Calculated properties

| crystal | space group | case | theory | remark | CBM depth below vacuum [eV] |
|---|---|---|---|---|---|
| monoclinic Sn3S4Se2 | C2/m, No. 12 | 2D sheet, 2 layers | r2SCAN+D3(BJ) | - | 5.19 |
| Mg2MnCl6 | - | neutral Mg-on-Cl antisite (MgCl) (next to 2 Mg and 1 Mn) in a sheet, 27-atom cell | vdW-DF | doubtful | 4.26 |
| Mo5Se8Te2 | - | sheet | PBEsol | - | 3.73 |
| orthorhombic tin sesquiselenide | Pnma, No. 62 | (001) slab, 7.1 Å film | r2SCAN+rVV10 | - | 4.72 |
| monoclinic SiSSe | P2_1/c, No. 14 | 2D sheet, 2 layers | LDA | - | 3.39 |
| hexagonal AgAuAl2O4 | P-6m2, No. 187 | (11-20) slab, 7.2 Å film | vdW-DF-C09 | - | 4.10 |
| monoclinic BaCuBSe3 | C2/m, No. 12 | (100) slab, 10.3 Å film | rev-vdW-DF2 | doubtful: the cells may differ in a second way, such as a distortion that only some of them made, so their differences needn't come from the stated change | 2.93 |
| PtSiS | - | (100)-cut slab, about 9 Å thick, with Se for the outermost S | HSE06 | - | 4.51 |
| InMnGaF6 | P312 | (11-20) surface, 5.4 Å film | HSE06 | - | 2.00 |
| monoclinic HfPt3Se8 | C2/m, No. 12 | 2D sheet, 1 layer | rVV10 | - | 4.81 |
| K3F2Br | Immm | (100) surface, 8.5 Å film | WC | - | 0.55 |
| Sr2BeP2 | Cmc21 | (100) surface, 5.9 Å film | HSEsol+SOC | - | 2.66 |